r2SCAN run on interstitial O near the interface of amorphous SiO2 on amorphous InGaZnO4, 6.2 Å into the amorphous InGaZnO4 from interface 2, bonded to 1 In + 1 O + 1 Zn at charge +2, bonded to 2 Ga + 1 In + 1 Zn at charge -2 (remark: one site in one model; the defect moves or rebonds away from this site; the same calculation in HSE06 missed its lab check) finished: Hubbard U of the defect level, U_eff, with q = 0 as the middle charge state = 1.01 eV
r2SCAN run on a-InGaZnO4 obtained at a quenching rate of 3 K ps⁻¹, O atom (bonded to 2 In and 1 Ga; 3.15 Å from the defect) at an O vacancy (charge 0; the missing O was bonded to 2 In and 1 Zn; nearest metals In at 1.8 Å, In at 1.9 Å, Zn at 2.0 Å, Ga at 3.0 Å and Zn at 3.4 Å) (remark: not checked against measurements; a learned potential made the glass; with the core hole its sign may differ) finished: initial-state contribution to the O 1s binding energy shift from the average over O atoms in the defect-free film = -0.04 eV, defect-induced initial-state shift in the O 1s binding energy of the same atom = 0.16 eV